Calculated properties

Formula, Space group, System, Method, Remark, Result
gas-phase dissociative ionization e⁻ + MoOCl(NEt2) → MoCl(NEt2)⁺ (rearranged) + O + 2 e⁻, -, -, ωB97M-V//ωB97X-D3(BJ), not checked against measurements; a ground state's spin is unsure, reaction threshold energy from thermochemistry at 0 K 13.05 eV
elementary step CH2CH* + * → CH2* + CH* on Mo(111), -, -, harmonic transition-state theory on r2SCAN+rVV10//rev-vdW-DF2, the same calculation in rev-vdW-DF2 missed its lab check on barriers, "log10(kf/s⁻¹) at 200 °C 7.0; log10(kf/s⁻¹) at 300 °C 8.1; log10(kf/s⁻¹) at 400 °C 8.9; log₁₀(k_−1/s⁻¹), reverse step, per site with θ = 1 for each reacting adsorbate, T = 300 °C 4.7"
Rh, Fm-3m, slip by 1/2[1-10] on (111), DFT-r2SCAN, not checked against measurements, "unstable SFE with out-of-plane relaxation only 968 mJ/m²; u_max/u_slip on the γ-line, with relaxation only perpendicular to the slip plane 0.5; peak restoring shear stress from the GSFE curve, normal-only relaxation 13.37 GPa"
gas-phase dissociation IrCp(C2H4)(CO) → IrCp(CO) + C2H4, -, -, B2GP-PLYP-D3(BJ)//ωB97X-D3(BJ), not checked against measurements; a ground state's spin is unsure, bond cleavage energy at 0 K 2.88 eV
gas-phase reaction Rh(MeCp)(chd) → Rh(cyclo[CH2CHCHCHCHCH]) + MeCpH, -, "MeCpH: 1-methylcyclopentadiene, chd: 1,3-cyclohexadiene", r2SCAN+rVV10//PBE0-D3(BJ), not checked against measurements; a ground state's spin is unsure, ΔrH(298 K) 366.8 kJ/mol
free-standing wurtzite (P6_3mc) AlN(10-10) slab with 6 cation layers, -, bare surfaces, HSE06 on r2SCAN+rVV10 geometries, not checked against measurements; the k-mesh can miss a band edge, Eea relative to the bulk conduction-band edge (mean of both sides) 1.04 eV
a C dangling bond (backed by three Si) with added NH2 near the interface of SiO2 on the polar faces of 4H-SiC, -, "0.9 Å into the 4H-SiC from interface 2, the C face, (000-1), of 4H-SiC against SiO2", DFT-r2SCAN, one site in one model; a lower structure may be missing; the same calculation in HSE06 missed its lab check, "ε(+1/0) − E_VBM, 4H-SiC 0.32 eV"
Si, -, "interstitial technetium atom (Tc(i)), charge -1, spin 1, about Td symmetry, nucleus: Tc with 10 Si at 2.44 to 2.72 Å, part of the defect and with the most spin", DFT-HSE06, "transition-metal guests' couplings missed their lab check; sensitive to the k-mesh; the orbital term is left out, and may be large", ⁹⁹Tc principal hyperfine coupling constant of smallest magnitude -175 MHz; ⁹⁹Tc principal hyperfine coupling constant of intermediate magnitude -175 MHz; principal value of A(⁹⁹Tc) largest in magnitude -175 MHz; core spin-polarization term in the contact hyperfine coupling of technetium-99 -40.0 MHz
amorphous Na2Si2O5, -, "reaction Na-O + H2O → Na-OH + H-O of one molecule with one Na-O bond, at one 2.33 Å bond picked as typical, with the attacked Na bonded to 5 O, and the leaving O to 1 Si and 3 Na at angles of 94°, 101° and 113° to the bond", PBE0-D3(BJ) on r2SCAN+rVV10 geometries, a learned potential made the glass; the attacked bond doesn't fully break, calculated Γ-point band gap of the cell at the transition state 5.15 eV; calculated HOMO–LUMO gap of the product cell at Γ 4.89 eV
Ir, -, "migration of the iridium vacancy, path: a nearest-neighbour hop", DFT-PBEsol, this method missed its lab check, "migration volume (positive if pressure raises the barrier) 3.3 Å^3; rate of change of the diffusion barrier with equibiaxial tensile strain in the (111) plane, lowest value over orientations -154 meV/%; rate of change of the diffusion barrier with equibiaxial tensile strain in the (111) plane, highest value over orientations -83 meV/%; min. dE_m/dε over orientations (uniaxial stress ∥ [100], tensile ε > 0) -194 meV/%; upper limit over orientations of the slope of hopping barrier versus tensile strain, uniaxial loading along [100] 45 meV/%"
bare Cu(111) slab, -, "(cyclopentadienyl)tris(dimethylamido)hafnium adsorbed on a full inhibitor layer of pivalic acid (bound by tBuCOOH → C5H9O2* + ½ H2; 3.4 per nm²), simulation cell cross-section 1.48 nm²", transition-state theory on optB88-vdW//r2SCAN+rVV10, not checked against measurements; with estimated vibrations, log10(k_des/s⁻¹) for molecular desorption at 150 °C 10.4; log10(k_des/s⁻¹) for molecular desorption at 250 °C 12.1
cubic Mo3Al, No. 223, "molybdenum atoms randomly occupying aluminum lattice sites, c = 3.1/100 per lattice site, or 12% relative to Al sites only", LDA on PBEsol geometries, -, density of states at the Fermi level 0.49 states/(eV atom)
isolated neutral B–Tc atom pair, -, "head-on approach along the lowest potential curve found, at the stated c.m. energy", scalar-relativistic MP2, not checked against measurements, closest-approach distance at 1000 eV 0.3797 Å; closest-approach distance at 3000 eV 0.2383 Å
(101)-oriented alpha-cristobalite SiO2 with 4.9 Q3 Si-OH surface sites per nm², -, "band of the antisymmetric Hf-Cl stretch of Cl bonded to Hf (one mode per cell) at the reacting site before the step O-HfCl3* + NH3 → O-HfCl2(NH2)* + HCl (earlier: HfCl4 binds at O-H and loses Cl as HCl), supercell cross-section 1.6 nm²", r2SCAN+rVV10, -, "mean bond distance of the stretching bonds 2.367 Å; interatomic force constant along the bond axis, from the Cartesian Hessian 12.0 eV/Å²"
Ge-Sn bond-breaking step in wet etching of GeSn (modeled by the Ge(OH)3-SnH3 cluster) by liquid water, -, "in neat water with 3 additional explicit waters, associative route", ωB97M-V/SMD//B3LYP-D4, this method missed its lab check; the change with temperature is unreliable, "ΔG‡(80 °C, largest rise from reactants or any earlier minimum) 146.4 kJ/mol; log₁₀(k_TST/s⁻¹) per bond (pure H₂O, 80 °C) -8.8; ΔG‡(160 °C, largest rise from reactants or any earlier minimum) 160.2 kJ/mol; log₁₀(k_TST/s⁻¹) per bond (pure H₂O, 160 °C) -6.4"
dissociation of adsorbed SiBr2 into adsorbed SiBr and Br on the Si-terminated (111) surface of C54-phase TiSi2 with 17.6 preadsorbed Si atoms per nm², -, cell cross-section 1.36 nm^2, RPBE//rev-vdW-DF2, "the layer has a lower arrangement that the search missed; the barrier may be far too high, as the path may not begin at the reactant's lowest pose; the surface itself rearranges; the layer rearranges into a lower form than its reference; the search may have missed a lower arrangement of the layer", "Ea,app (from the gas-phase reactant) -1.76 eV"
amorphous In-Ga-Zn oxide (In:Ga:Zn = 3:1:2), -, "H atom (neighbours Zn at 1.68 Å (which has 3 O), Zn at 1.79 Å (4 O); nearest O at 2.58 and 2.59 Å) at interstitial H (charge 0; as H on metal; nearest metals Zn at 1.7 Å, Zn at 1.8 Å, Zn at 3.0 Å, In at 3.6 Å and In at 3.7 Å)", HSE06 on r2SCAN geometries, a learned potential made the glass; the structure isn't a minimum in HSE06; this form is never the stable one in HSE06, isotropic part of the ¹H hyperfine tensor 442 MHz; principal value of A(¹H) with the smallest magnitude 440 MHz; ¹H hyperfine coupling tensor principal component (intermediate in magnitude) 442 MHz; ¹H A-tensor principal value (largest by absolute value) 445 MHz
N at the asymmetric 52.2° grain boundary (3 -4 0)/(2 -11 10) (Σ75) in CsCl-type NiAl, -, "lowest arrangement found, 3.25 solute atoms per nm²", DFT-r2SCAN, not checked against measurements; may depend on the cell's size, average segregation energy per solute atom relative to the most stable site in bulk NiAl (negative if bound) -1.88 eV
amorphous InGaZnO4 of low density (5.24 g/cm³), -, "O atom (neighbours Ga at 1.92 Å (which has 4 O), Ga at 1.94 Å (4 O), Zn at 2.00 Å (3 O), Zn at 2.34 Å (4 O); 2.68 Å from the defect) at an O vacancy (charge 0; the missing O was bonded to 2 In and 2 Zn; nearest metals In at 1.7 Å, Zn at 1.9 Å, In at 2.1 Å, Zn at 2.1 Å and Ga at 3.4 Å), 1 eV broadening, energy scale calibrated to ZnO's measured peak", r2SCAN with a full core hole, such values missed their lab check; a learned potential made the glass, "E_onset (O K-edge, σ = 0.25 Mb) 532.40 eV; normalized first moment of the O K-edge XAS spectrum over 528–548 eV 538.80 eV; X-ray absorption peak energy Ep (O K edge, 1st of 3 peaks) 534.1 eV; energy of the 2nd of 3 peaks in the O K-edge XANES 539.5 eV; O K-edge absorption peak energy (3rd of 3 peaks) 542.1 eV"
isolated neutral Ar–Bi atom pair, -, "lowest electronic state found, relative to the separated-atom limit", scalar-relativistic r2SCAN, not checked against measurements, interaction energy ΔE_int at 0.7 Å 729.7 eV; interaction energy ΔE_int at 0.8 Å 450.4 eV; interaction energy ΔE_int at 0.9 Å 290.3 eV
an isolated pair of neutral Kr atoms, -, "lowest electronic state found, spin-unrestricted", scalar-relativistic r2SCAN, -, excess of α over β electrons at an interatomic distance of 1.4 Å 0.00; excess of α over β electrons at an interatomic distance of 1.5 Å 2; excess of α over β electrons at an interatomic distance of 1.6 Å 0.00; excess of α over β electrons at an interatomic distance of 1.8 Å 0.00; excess of α over β electrons at an interatomic distance of 2 Å 0.00; excess of α over β electrons at an interatomic distance of 2.2 Å 0.00
NH2 adsorption on Ge(100)-2×1 with a single Cl on each atom of every dimer, -, "molecular adsorption, coverage 0.78 nm⁻²", r2SCAN+rVV10, "at best metastable, as a reacted form is lower in r2SCAN+rVV10; a bond of the surface opens", "substrate deformation energy E_def,sub 2.07 eV; adsorbate distortion energy 0.01 eV; interaction energy between the deformed adsorbate and the deformed surface -3.70 eV; Ec^nl contribution to E_ads -0.18 eV; zero-point vibrational energy difference upon adsorption 0.20 eV; highest harmonic ν̃ of the adsorbate 3528 cm⁻¹"
gas-phase reaction Zn(OEt)2 + H2O → Zn(OH)(OEt) + EtOH, -, -, transition-state theory on ωB97M(2)//PBE0-D3(BJ), not checked against measurements; the saddle lies below the separated products; the reactants first form a complex; the barrier from the reactants' complex may be much higher, log10 of the pseudo-first-order rate constant in s⁻¹ at 100 Pa of co-reactant and 200 °C 4.2; log10 of the pseudo-first-order rate constant in s⁻¹ at 100 Pa of co-reactant and 300 °C 3.8; log10 of the pseudo-first-order rate constant in s⁻¹ at 100 Pa of co-reactant and 400 °C 3.6
reaction Hf(N(CH3)2)4* → Hf(CH3NCH2)(N(CH3)2)3* + H* on Hf/N-terminated HfN(100), -, -, RPBE//rev-vdW-DF2, this method puts whole depositions too far uphill; the program warned about an electronic state, ΔE_rxn (species adsorbed separately) -0.70 eV
diffusion of the Co self-interstitial along the coincidence interface of Si-terminated CoSi2(111) with Ta-terminated WC-type TaN(0001), -, "7:12 coincidence cell, rotation angle 10.9°, TaN strained by -2.2% and -2.2%", DFT-r2SCAN, this method missed its lab check; an idealized interface; may depend on the cell's width, "migration energy along [-101] 2.29 eV; migration energy along [1-21] 2.29 eV; migration barrier along the easiest direction, referenced to bulk -0.41 eV; migration barrier in the easiest direction minus the bulk's, plus the segregation energy -0.36 eV"
a-In–Ga–Zn–O with cation ratio In:Ga:Zn = 1:3:2, -, "Zn atom (bonded to 4 O; 2.23 Å from the defect) at interstitial H (charge -1; as a hydroxyl; nearest metals Zn at 2.2 Å, Ga at 2.5 Å, Ga at 2.7 Å, In at 2.8 Å and Ga at 3.0 Å)", LAK on r2SCAN geometries, "such values missed their lab check; a learned potential made the glass; it may ionize in a larger cell; metals trap two of the electrons, and in HSE06 such forms are almost never as stable as charge +1; includes a lasting rearrangement of the glass", nuclear quadrupole coupling constant C_Q of ⁶⁷Zn 29.2 MHz
wurtzite GaN, P63mc, "Mn on Ga's site, charge -1, spin 5/2, about C3v symmetry, nucleus: Ga with 4 N at 1.95 Å, 5.18 Å from the atom with the most spin", PBEsol on HSE06 geometries, -, CQ(⁶⁹Ga) -1.58 MHz; spin-up minus spin-down electron count in the atom's Voronoi cell 0.002 electrons
the aqueous cleavage of the Si-Si bond of Si(SiH3)2(OH)-SiH3 (a cluster model of silicon) by HO2⁻ (keeping its O-O bond), -, "3 further explicit waters, etchant at 1 mol/L, associative path", ωB97M-V/C-PCM//B3LYP-D4, this method missed its lab check; the change with temperature is unreliable, log10 of the Eyring rate constant per bond (s⁻¹) at 80 °C and 1 M etchant 7.0
pristine β-Si3N4(0001), -, "O atom (in C2H5O; bonded to C, and to Si of the surface) of reacted EtOH (split into C2H5O (on Si) and H (on N)), at a coverage of 0.67/nm²", PBEsol ΔSCF on r2SCAN+rVV10 geometries, "not checked against measurements; the surface is metastable, as it has a lower form; other products may be lower", core-level O 1s binding-energy shift (relative to O bonded to H and C in gaseous EtOH) -1.60 eV
HfOs, Pm-3m, r2SCAN structure, HSE06 + Boltzmann transport with a constant mean free path, the same calculation in r2SCAN missed its lab check, "ordinary RH (295 K, B → 0) 8.02 ×10⁻¹⁰ m³/C"
hydrogen-terminated Ge(110) surface, -, "neutral B atom on Ge's site, periodic surface cell, 1.36 nm²", rev-vdW-DF2//r2SCAN+rVV10, r2SCAN+rVV10 missed its lab check, "ΔE_seg(L6→L1, the top layer), negative for favourable segregation -0.41 eV; ΔE_seg from layer 6 to layer 2, negative when the atom prefers layer 2 -0.04 eV; ΔE_seg from layer 6 to layer 3, negative when the atom prefers layer 3 0.00 eV; segregation energy to the 4th atomic layer from the 6th (negative = energetically favored) -0.01 eV; segregation energy from the sixth atomic layer to the top atomic layer, with that site's H gone to the gas as ½ H2 (negative if favourable) 0.44 eV"
bare (111) face of Pt, -, "one impact of a neutral 6.8 eV Xe atom, polar angle of incidence 30°, impact parameters of 1.24 Å and 1.32 Å with respect to two first-layer Pt atoms, surface temperature 0 K, depth counted downward from the top host atom", r2SCAN molecular dynamics, "one trajectory, not a mean", projectile kinetic energy Ek at time 1.3 fs 6.86 eV; projectile kinetic energy Ek at time 24 fs 6.91 eV; projectile kinetic energy Ek at time 44.4 fs 6.92 eV; projectile kinetic energy Ek at time 64.9 fs 6.56 eV; projectile kinetic energy Ek at time 87.6 fs 3.34 eV; projectile kinetic energy Ek at time 93 fs 2.61 eV